Computed values

Formula  Space group  Method  Position of the strongest infrared absorption band [cm-1]  IR intensity of the most intense mode [km/mol]  IR intensity summed over all modes [km/mol]  Highest longitudinal-optic (LO) polar mode frequency [cm-1]
β-VO(PO4)  Pnma  r2SCAN meta-GGA  999  2649  9996  1199
SrAlTaO5  C2/c  r2SCAN meta-GGA  567  1674  8960  865
AgMn(PO4)2  C2/m  r2SCAN+U and HSE06  867  4230  15171  1159
PbTi(PO4)2  C2/c  r2SCAN meta-GGA  929  3060  15744  1166
cubic ZrOS  -  r2SCAN meta-GGA  503  1669  3185  626
GeSiS4  I-4  r2SCAN meta-GGA  527  933  2457  562
Ba2CrMoO6  I4/mmm  r2SCAN+U and HSE06  303  5291  14435  740
EuAl2S4  Cccm  r2SCAN and HSE06  396  891  2810  517
LaRhF6  Fm-3m  r2SCAN meta-GGA  503  2780  3269  621
MnF3  C2/c  r2SCAN+U and HSE06  523  431  1578  718
Bi4V2O11  Cm  r2SCAN meta-GGA  816  3246  20619  959
C10H12Nd2O14  P-1  r2SCAN+rVV10 and r2SCAN  3387  3594  21332  3485